Computed values

r2SCAN+rVV10 run on kermesite (antimony oxysulfide) finished: elastic constant (C24) = 7.9 GPa, elastic constant (C25) = 2.1 GPa, elastic constant (C26) = -16.2 GPa, elastic constant (C34) = 3.1 GPa, elastic constant (C35) = 4.7 GPa, elastic constant (C36) = -0.8 GPa
r2SCAN meta-GGA run on LaYRhGa in Amm2, orthorhombic finished: volume = 24.2 Å³ per atom
r2SCAN meta-GGA run on Ta2Pd9Al in P4/mmm, tetragonal finished: elastic constant (C11) = 289 GPa, elastic constant (C12) = 173 GPa, elastic constant (C13) = 166 GPa, elastic constant (C33) = 283 GPa, elastic constant (C44) = 102 GPa, elastic constant (C66) = 108 GPa
r2SCAN meta-GGA run on Pd7Te3 in C2/m, monoclinic finished: mean Bader charge (Pd) = -0.12 e, mean Bader charge (Te) = 0.27 e
r2SCAN meta-GGA run on La6Ir2PtAu3 in C2/m, monoclinic finished: states at the Fermi level = 0.56 per eV per atom
r2SCAN+U run on CaCuGeO4·H2O in P21/c, monoclinic finished: volume = 11.1 Å³ per atom
r2SCAN+rVV10 run on Sr3OTe2 in C2/c, monoclinic finished: hole mass (along b) = 1.3 m_e, hole mass (at 3° from the normal to the bc plane) = 1.4 m_e, hole mass (at 3° from c) = 2.1 m_e
HSE06 hybrid DFT run on Mg2MnO4 in P4122 finished: computed least direct gap = 4.09 eV